First-principles data

According to HSE06, Sn3Ge5 (P-43m, cubic) has a frequency of the lowest Γ-point optical mode (negative values denote imaginary frequencies) of 59.82 1/cm.